Within DFT-PBEsol, Pb replacing Al (Pb(Al)) in wurtzite aluminum nitride (under +1% of biaxial strain in the (0001) plane, 4.17% Pb) is found to have a cell parameter a of 3.138 Å, a unit-cell parameter c of 5.046 Å, a mean distance between the dopant and its 4 nearest neighbours of 2.243 Å and a ΔV/V (per-atom volumes) of 1.732 %. trigonal manganese telluride (MnTe) (P-3m1) was studied in DFT-PBEsol, where its cell parameter a equals 3.988 Å and its unit-cell parameter c equals 6.236 Å.